First-principles data

Pd3Ag8 (space group C2/m) by GGA-PBEsol -> formation energy -0.05 eV/atom
RhSb3Se4S4 (space group C2/m) by HSE06+D3(BJ) (remark: doubtful: it includes the strain energy of another functional's geometry) -> formation energy -0.31 eV/atom